Computed values

* FeCsO2 (P4_12_12, No. 92), element: Fe: PBEsol+U+V average Hubbard interaction ⟨U⟩ by the linear-response (LR) method 6.66 eV, mean extended Hubbard parameter V for metal–ligand pairs (linear response) 1.82 eV, d character of the VBM (PBEsol+U+V) 12 %
* Co2NiMg2O5 (P-1, No. 2), element: Co: PBEsol+U+V average Hubbard interaction ⟨U⟩ by the linear-response (LR) method 6.88 eV, mean extended Hubbard parameter V for metal–ligand pairs (linear response) 0.63 eV, d character of the VBM (PBEsol+U+V) 16 %
* Rb3Cr4F12 (R-3), element: Cr: PBEsol+U+V average Hubbard interaction ⟨U⟩ by the linear-response (LR) method 6.91 eV, mean extended Hubbard parameter V for metal–ligand pairs (linear response) 1.61 eV, d character of the VBM (PBEsol+U+V) 71 %
* CuMnWS4 (P-42c), element: Mn: PBEsol+U+V average Hubbard interaction ⟨U⟩ by the linear-response (LR) method 6.10 eV, mean extended Hubbard parameter V for metal–ligand pairs (linear response) 0.47 eV, d character of the VBM (PBEsol+U+V) 54 %
* MoWF6 (P4/mmm, No. 123), element: Mo: PBEsol+U+V average Hubbard interaction ⟨U⟩ by the linear-response (LR) method 4.56 eV, mean extended Hubbard parameter V for metal–ligand pairs (linear response) 1.59 eV, d character of the VBM (PBEsol+U+V) 76 %
* Mo3O3Cl11 (P1, No. 1), element: Mo: PBEsol+U+V average Hubbard interaction ⟨U⟩ by the linear-response (LR) method 3.43 eV, mean extended Hubbard parameter V for metal–ligand pairs (linear response) 0.43 eV, d character of the VBM (PBEsol+U+V) 33 %
* tetragonal spinel manganomanganic oxide, element: Mn: PBEsol+U+V average Hubbard interaction ⟨U⟩ by the linear-response (LR) method 6.86 eV, mean extended Hubbard parameter V for metal–ligand pairs (linear response) 0.97 eV, d character of the VBM (PBEsol+U+V) 27 %
* MoCoCl6 (C2, No. 5), element: Mo: PBEsol+U+V average Hubbard interaction ⟨U⟩ by the linear-response (LR) method 3.44 eV, mean extended Hubbard parameter V for metal–ligand pairs (linear response) 0.28 eV, d character of the VBM (PBEsol+U+V) 36 %
* Rb2NaNiF6 (I4/mmm), element: Ni: PBEsol+U+V average Hubbard interaction ⟨U⟩ by the linear-response (LR) method 7.65 eV, mean extended Hubbard parameter V for metal–ligand pairs (linear response) 1.58 eV, d character of the VBM (PBEsol+U+V) 19 %
* hematite (diiron trioxide), element: Fe: PBEsol+U+V average Hubbard interaction ⟨U⟩ by the linear-response (LR) method 6.19 eV, mean extended Hubbard parameter V for metal–ligand pairs (linear response) 1.06 eV, d character of the VBM (PBEsol+U+V) 16 %
* Cu2ZnO4 (Fd-3m), element: Cu: PBEsol+U+V average Hubbard interaction ⟨U⟩ by the linear-response (LR) method 8.57 eV, mean extended Hubbard parameter V for metal–ligand pairs (linear response) 1.01 eV, d character of the VBM (PBEsol+U+V) 10 %
* chromic arsenate (CrAsO4) (Cmcm, No. 63), element: Cr: PBEsol+U+V average Hubbard interaction ⟨U⟩ by the linear-response (LR) method 6.66 eV, mean extended Hubbard parameter V for metal–ligand pairs (linear response) 1.14 eV, d character of the VBM (PBEsol+U+V) 7 %
* iron orthotantalate (FeTaO4) (I4_1md, No. 109), element: Fe: PBEsol+U+V average Hubbard interaction ⟨U⟩ by the linear-response (LR) method 6.31 eV, mean extended Hubbard parameter V for metal–ligand pairs (linear response) 1.18 eV, d character of the VBM (PBEsol+U+V) 9 %
* Ac2NiPdO6 (R-3), element: Ni: PBEsol+U+V average Hubbard interaction ⟨U⟩ by the linear-response (LR) method 8.64 eV, mean extended Hubbard parameter V for metal–ligand pairs (linear response) 0.95 eV, d character of the VBM (PBEsol+U+V) 7 %
* Fe4CoMgO8 (F-43m, No. 216), element: Fe: PBEsol+U+V average Hubbard interaction ⟨U⟩ by the linear-response (LR) method 5.65 eV, mean extended Hubbard parameter V for metal–ligand pairs (linear response) 0.86 eV, d character of the VBM (PBEsol+U+V) 17 %
* NiCsO2 (C2/m, No. 12), element: Ni: PBEsol+U+V average Hubbard interaction ⟨U⟩ by the linear-response (LR) method 8.98 eV, mean extended Hubbard parameter V for metal–ligand pairs (linear response) 1.28 eV, d character of the VBM (PBEsol+U+V) 7 %
* Mn2BaP2 (I4/mmm, No. 139), element: Mn: PBEsol+U+V average Hubbard interaction ⟨U⟩ by the linear-response (LR) method 5.65 eV, mean extended Hubbard parameter V for metal–ligand pairs (linear response) 0.36 eV, d character of the VBM (PBEsol+U+V) 27 %
* FeCoF6 (P2_1/c, No. 14), element: Co: PBEsol+U+V average Hubbard interaction ⟨U⟩ by the linear-response (LR) method 6.68 eV, mean extended Hubbard parameter V for metal–ligand pairs (linear response) 1.36 eV, d character of the VBM (PBEsol+U+V) 17 %
* Mn2InO4 (Imma), element: Mn: PBEsol+U+V average Hubbard interaction ⟨U⟩ by the linear-response (LR) method 7.07 eV, mean extended Hubbard parameter V for metal–ligand pairs (linear response) 1.00 eV, d character of the VBM (PBEsol+U+V) 19 %
* low-temperature orthorhombic NiLa2O4, element: Ni: PBEsol+U+V average Hubbard interaction ⟨U⟩ by the linear-response (LR) method 8.11 eV, mean extended Hubbard parameter V for metal–ligand pairs (linear response) 0.76 eV, d character of the VBM (PBEsol+U+V) 16 %
* MnNiK2Cl6 (P2_1/c, No. 14), element: Ni: PBEsol+U+V average Hubbard interaction ⟨U⟩ by the linear-response (LR) method 6.77 eV, mean extended Hubbard parameter V for metal–ligand pairs (linear response) 0.35 eV, d character of the VBM (PBEsol+U+V) 6 %
* manganous oxide (MnO) (P-6m2, No. 187), element: Mn: PBEsol+U+V average Hubbard interaction ⟨U⟩ by the linear-response (LR) method 5.86 eV, mean extended Hubbard parameter V for metal–ligand pairs (linear response) 0.59 eV, d character of the VBM (PBEsol+U+V) 27 %
* CoF3 (Pnma), element: Co: PBEsol+U+V average Hubbard interaction ⟨U⟩ by the linear-response (LR) method 6.72 eV, mean extended Hubbard parameter V for metal–ligand pairs (linear response) 1.38 eV, d character of the VBM (PBEsol+U+V) 11 %
* Lu2CuTiO6 (P21/c), element: Cu: PBEsol+U+V average Hubbard interaction ⟨U⟩ by the linear-response (LR) method 9.33 eV, mean extended Hubbard parameter V for metal–ligand pairs (linear response) 0.69 eV, d character of the VBM (PBEsol+U+V) 9 %
* MoGaO3 (R-3, No. 148), element: Mo: PBEsol+U+V average Hubbard interaction ⟨U⟩ by the linear-response (LR) method 4.51 eV, mean extended Hubbard parameter V for metal–ligand pairs (linear response) 0.89 eV, d character of the VBM (PBEsol+U+V) 54 %
* NaCrO2 (I-4), element: Cr: PBEsol+U+V average Hubbard interaction ⟨U⟩ by the linear-response (LR) method 6.69 eV, mean extended Hubbard parameter V for metal–ligand pairs (linear response) 1.30 eV, d character of the VBM (PBEsol+U+V) 36 %
* Mn3Ag2O8 (C2, No. 5), element: Mn: PBEsol+U+V average Hubbard interaction ⟨U⟩ by the linear-response (LR) method 7.67 eV, mean extended Hubbard parameter V for metal–ligand pairs (linear response) 1.21 eV, d character of the VBM (PBEsol+U+V) 10 %
* PdCoK2F6 (P4/mmm, No. 123), element: Pd: PBEsol+U+V average Hubbard interaction ⟨U⟩ by the linear-response (LR) method 6.19 eV, mean extended Hubbard parameter V for metal–ligand pairs (linear response) 1.43 eV, d character of the VBM (PBEsol+U+V) 40 %
* LiFeO2 (P41212), element: Fe: PBEsol+U+V average Hubbard interaction ⟨U⟩ by the linear-response (LR) method 6.03 eV, mean extended Hubbard parameter V for metal–ligand pairs (linear response) 1.37 eV, d character of the VBM (PBEsol+U+V) 14 %
* AuHg2TlO4 (I4/m, No. 87), element: Au: PBEsol+U+V average Hubbard interaction ⟨U⟩ by the linear-response (LR) method 6.00 eV, mean extended Hubbard parameter V for metal–ligand pairs (linear response) 0.79 eV, d character of the VBM (PBEsol+U+V) 7 %
* NiMn2VO6 (P1), element: V: PBEsol+U+V average Hubbard interaction ⟨U⟩ by the linear-response (LR) method 6.50 eV, mean extended Hubbard parameter V for metal–ligand pairs (linear response) 1.10 eV, d character of the VBM (PBEsol+U+V) 37 %